DFT results

## pyrite-type GeN₂ (Pa3̄), Ag_Ge, substituted fraction x = 1/16
DFT (r2SCAN) results
total spin moment per cell: 0.999 μ_B
largest atomic spin magnetic moment: 0.304 μ_B

## YNbO₄ (yttrium orthoniobate) (P2/c), Nb_Y[0], 24 atoms per supercell
WC results
total spin moment per cell: 2 μ_B
largest atomic spin magnetic moment: 0.801 μ_B